Calculated properties

Crystal & Space group & System & Theory & Density of states within about 0.2 eV of the Fermi level [states/eV per atom] \\
\hline
orthorhombic Hf₅Zn(010) slab & No. 65 & 12.9 Å thick layer & EV93 & 1.339 \\
tetragonal LuAu₄ & No. 87 & - & BLYP & 0.286 \\